Computed values

Compound; Symmetry; Case; Functional; Theoretical maximum bandgap in the neighbourhood of the Fermi energy [eV]; Theoretical energy of the lowest unoccupied state relative to the highest occupied state [eV]
rhombohedral NaH6Al3Se2O14; R-3m; point defect Se_i^{0}, 26-atom cell; DFT-PBE; 2.079; 2.079